formula; case; method; remark; +1/-1 CTL referenced to the VBM of amorphous In3GaZn2O8 [eV]
interstitial H near the interface of amorphous Al2O3 on amorphous In3GaZn2O8; 2.8 Å into the amorphous In3GaZn2O8 from interface 1, bonded to 1 O at charge +1, bonded to 1 In + 1 Zn at charge -1; HISS; "one site in one model; one charge is only metastable; the glass itself may hold the carrier; its depth differs with its charge; the same calculation in HSE06 missed its lab check"; 3.63